crystal	symmetry	functional	result
Mo3S7Cl4	P21/c	r2SCAN+rVV10	average electron effective mass 1.70 m0
Ti4WPd3	P4/mmm	r2SCAN	bare plasma frequency ω_pl 3.86 eV; root-mean-square Fermi velocity 3.32 ×10⁵ m/s; figure of merit ρ_0λ 11.9 ×10⁻¹⁶ Ω m²; plasma frequency along the direction where it is lowest 2.68 eV; maximum Drude plasma frequency 4.33 eV; ρλ along the most favorable axis 9.56 ×10⁻¹⁶ Ω m²
C5H9N3	P21/c	r2SCAN+rVV10	elastic stiffness C44 10.7 GPa; elastic stiffness C55 7.2 GPa; elastic stiffness C66 9.1 GPa; elastic stiffness C15 6.8 GPa; elastic stiffness C25 0.8 GPa; elastic stiffness C35 -3.4 GPa
CaPt3Ge2	P6/mmm	r2SCAN	density of states at the Fermi level with spin-orbit coupling 0.60 per eV per atom
La2ScTiS6	P21/c	HSE06	computed band-gap energy 1.9 eV
K2Rh2SnO6	C2/m	r2SCAN	hole band mass in a direction inclined at 3° to [100] 8.1 m0; effective mass of holes in the b direction 9.0 m0
BaIrIn4	Pmma	r2SCAN	resistivity–mean free path product along the worst axis 40.3 ×10⁻¹⁶ Ω m²
C3H3F3LiNO3S	P21/c	r2SCAN+rVV10	elastic stiffness C46 -1.3 GPa